DFT results

r²SCAN on HSE06 geometries run on m-zirconium oxide, (Sc_Zr–V_O) defect complex, charge 0, spin 1/2, on the O site with 3 Zr at a mean 2.09 Å, about C1 symmetry, nucleus: Zr with 6 O at 2.04 to 2.26 Å, with the most spin finished: net spin on the atom (in its Voronoi cell) = 0.312 electrons
r²SCAN on HSE06 geometries run on elemental silicon (Si), (Pt_Si–Zn_Si) defect complex, charge -1, spin 1/2, about Cs symmetry, nucleus: Si with 1 Pt at 2.32 Å and 3 Si at 2.35 to 2.39 Å, 2.32 Å from the atom with the most spin, mean of 2 alike (remark: sensitive to the k-mesh) finished: net spin on the atom (in its Voronoi cell) = 0.057 electrons